PdSi2Ti2 (space group C2/m) / r2SCAN meta-GGA / interband ε2 (0.5 eV) 68 / interband ε2 (0.75 eV) 42 / interband ε2 (1 eV) 38 / interband ε2 (1.25 eV) 33 / interband ε2 (1.5 eV) 24 / interband ε2 (2 eV) 19
DyPd2Sn (space group Fm-3m) / r2SCAN meta-GGA / interband ε2 (0.5 eV) 43 / interband ε2 (0.75 eV) 37 / interband ε2 (1 eV) 22 / interband ε2 (1.25 eV) 31 / interband ε2 (1.5 eV) 24 / interband ε2 (2 eV) 12
Ag6MgPd2 (space group C2/m) / r2SCAN meta-GGA / interband ε2 (3 eV) 6.7 / interband ε2 (5 eV) 4.1
CaIn2SnTe4 (space group P2/m) / r2SCAN+rVV10 / interband ε2 (0.5 eV) 36 / interband ε2 (0.75 eV) 20 / interband ε2 (1 eV) 7.8 / interband ε2 (1.25 eV) 3.7 / interband ε2 (1.5 eV) 4.8 / interband ε2 (2 eV) 22
N4NiTi6 (space group Cmcm) / r2SCAN meta-GGA / interband ε2 (3 eV) 11 / interband ε2 (5 eV) 8.3
Ru2Si2Th (space group I4/mmm) / r2SCAN meta-GGA / interband ε2 (3 eV) 12 / interband ε2 (5 eV) 13
Ti3NbAu2C2 (space group P3m1) / r2SCAN meta-GGA / interband ε2 (3 eV) 13 / interband ε2 (5 eV) 11
CaRh6SiP3 (space group P-6m2) / r2SCAN meta-GGA / interband ε2 (3 eV) 16 / interband ε2 (5 eV) 8.8
Y5RuAu4 (space group P4/mmm) / r2SCAN meta-GGA / interband ε2 (3 eV) 6.6 / interband ε2 (5 eV) 8.3
La5AsS5 (space group C2/m) / r2SCAN+rVV10 / interband ε2 (0.5 eV) 1.5 / interband ε2 (0.75 eV) 6.3 / interband ε2 (1 eV) 3.1 / interband ε2 (1.25 eV) 1.9 / interband ε2 (1.5 eV) 0.79 / interband ε2 (2 eV) 0.70
SrAgGaGe2 (space group I-4m2) / r2SCAN meta-GGA / interband ε2 (3 eV) 16 / interband ε2 (5 eV) 6.3
Mo5V2 (space group C2/m) / r2SCAN meta-GGA / interband ε2 (0.5 eV) 40 / interband ε2 (0.75 eV) 34 / interband ε2 (1 eV) 40 / interband ε2 (1.25 eV) 39 / interband ε2 (1.5 eV) 33 / interband ε2 (2 eV) 28
Co2PtTi2 (space group P4/mbm) / r2SCAN meta-GGA / interband ε2 (3 eV) 26 / interband ε2 (5 eV) 9.2
BaCa2IrO5 (space group Immm) / r2SCAN meta-GGA / interband ε2 (0.5 eV) 2.2 / interband ε2 (0.75 eV) 0.88 / interband ε2 (1 eV) 0.05 / interband ε2 (1.25 eV) 0.00 / interband ε2 (1.5 eV) 0.00 / interband ε2 (2 eV) 0.08
GeSn2Y (space group P4/mmm) / r2SCAN meta-GGA / interband ε2 (3 eV) 14 / interband ε2 (5 eV) 6.4
CHf6 (space group P-31m) / r2SCAN meta-GGA / interband ε2 (3 eV) 14 / interband ε2 (5 eV) 6.9